formula, space group, case, method, dNN(Ag–P) at q = +1 [Å], dNN(Ag–P) at q = -1 [Å]
tetragonal InAlP2, No. 115, silver interstitial defect, DD-RSH-CAM, 2.58, 2.34